Simulation summary

wz-CoO(0001) with 5.7 bridging OH nm⁻², as a model of the native oxide on cobalt, full inhibitor layer of butylphosphonic acid (bound by BuPO3H2 → PC4H10O3* + H*), 1.40 nm² supercell, coverage of 2.8 molecules/nm² by r²SCAN+rVV10 (remark: some protons have moved) -> covered area fraction (van der Waals spheres) 0.88, diameter of the largest gap in the layer 1.6 Å, average height of each molecule's highest atom above the surface 6.7 Å
OH-terminated amorphous Al2O3 (7.2 OH nm⁻²), full inhibitor layer of butanal (bound by butanal → C4H8O*), 1.11 nm² supercell, coverage of 4.5 molecules/nm² by r²SCAN+rVV10 (remark: one patch of a glass that a learned potential made; some protons have moved; the slab has a lower form; this layer may not form) -> covered area fraction (van der Waals spheres) 0.92, diameter of the largest gap in the layer 1.2 Å, average height of each molecule's highest atom above the surface 4.8 Å
bare W(110), full inhibitor layer of hexamethyldisilazane (bound by SiMe3(NHSiMe3) → Si2C6H18N* + ½ H2), 1.48 nm² cell, 2.0 molecules per nm² by r²SCAN+rVV10 (remark: a molecule has in effect broken) -> covered area fraction (van der Waals spheres) 0.97, diameter of the largest gap in the layer 0.6 Å, average height of each molecule's highest atom above the surface 6.1 Å
OH-terminated amorphous SiO2 (4.1 OH nm⁻²), inhibitor layer of (dimethylamino)dimethyl(octyl)silane (bound by SiMe2(nOct)(NMe2) + H* → SiC10H23* + C2H7N), 1.45 nm² supercell, coverage of 0.7 molecules/nm² by r²SCAN+rVV10 (remark: one patch of a glass that a learned potential made; the slab has a lower form) -> covered area fraction (van der Waals spheres) 0.48, diameter of the largest gap in the layer 6.3 Å, average height of each molecule's highest atom above the surface 3.7 Å